Calculated properties

| Compound | Symmetry | System | Theory | Remark | Result |
|---|---|---|---|---|---|
| ordered In0.2Ga0.6Al0.2P | R3m | biaxially strained by +1.5% in the (0001) plane | PBEsol | - | hole mass (harmonic mean over directions) 0.248 m_e; energy relative to the unstrained cell 5.081 meV/atom; mean in-plane stress, positive in tension 2.504 GPa |
| VMn2BiO7 | Cm | biaxially strained by -1% in the (001) plane | LAK | doubtful | hole mass (harmonic mean over directions) 1.188 m_e |
| ordered MoSe1.5Te0.5 | P3m1 | under biaxial strain of +2.4% in the (0001) plane, other dimensions fixed | GLLB-SC | - | hole mass (harmonic mean over directions) 1.025 m_e |
| B2NP | P-6m2 | - | LDA | - | hole mass (harmonic mean over directions) 0.103 m_e |
| ordered Ba1.5Sr0.5ZrO4 | Amm2 | uniaxial [001] strain of +1.5% | PBE | doubtful | hole mass (harmonic mean over directions) 1.476 m_e |
| Al4P3As | Amm2 | - | PBEsol | - | hole mass (harmonic mean over directions) 0.318 m_e; shear modulus (Hill average) 44.22 GPa; Young's modulus (Hill average) 112.7 GPa; Poisson's ratio (Hill average) 0.274; Vickers hardness (empirical estimate) 6.677 GPa |
| ordered InTe0.25Se0.625S0.125 | - | 2D form | PBE+D3(BJ) | - | hole mass (harmonic mean over directions) 0.276 m_e |
| hexagonal BN | - | uniaxial [11-20] strain of -0.8% | GFN1-xTB (tight binding) | doubtful | hole mass (harmonic mean over directions) 1.244 m_e |
| TiHf2O6 | P-3m1 | - | SCAN | - | hole mass (harmonic mean over directions) 0.696 m_e |
| Na2SiO3 | Cmc2_1 | biaxially strained by +2% in the (010) plane | WC | doubtful | hole mass (harmonic mean over directions) 3.270 m_e |
| NbPb2ScO6 | Pmm2 | uniaxial [010] strain of -1.6% | LDA | - | hole mass (harmonic mean over directions) 0.478 m_e; energy relative to the unstrained cell 2.317 meV/atom; uniaxial stress, positive in tension -3.448 GPa |
| TiPBr | P3m1 | - | r2SCAN | - | hole mass (harmonic mean over directions) 1.106 m_e |